| Compound | Space group | Case | Method | Result |
|---|---|---|---|---|
| Zr₃SeS₅ | Pnma | - | a fit to the RPA's screening (on r²SCAN's bands) | screening parameter μ 1.26 Å⁻¹ |
| L11 CoPt | R-3m | double counting: fixed, bands: r2scan, kelvin: 600 | r²SCAN+DMFT at 600 K with a fixed double counting | relative resistivity variation (assumed scattering rate 1/τ → 0.1/τ) 35 %; electronic thermal conductivity κe in the paramagnetic state at 600 K from DMFT 49.3 W/(m·K) |
| zincblende mercuric oxide | - | - | HSE06 with spin-orbit coupling | SOC-included electronic gap at the HSE06 level 0.16 eV; E_inv (HSE06, negative for inverted bands) -1.14 eV; topological gap (HSE06) 0.16 eV |
| Cs₂HgCd₂Te₃S | C2 | NSP calculation | r2SCAN meta-GGA | enthalpy of formation -0.82 eV/atom |
| MgAs₂Te₂Se₂ | Pnma | - | perturbation theory (r²SCAN) | ε∞ used in AMSET 13.1 |
| LiAlW2O8 | Cm | - | r²SCAN+U | cell volume per atom 11.8 Å^3/atom |
| Sr2AgSc2Ge2VO12 | I41/acd | - | r2SCAN meta-GGA | shear modulus 57 GPa; modulus of elasticity in tension 147 GPa |
| Mg₃₆Bi₁₂N₁₁ | P4/mmm | - | r2SCAN meta-GGA | shear modulus 50 GPa; modulus of elasticity in tension 122 GPa |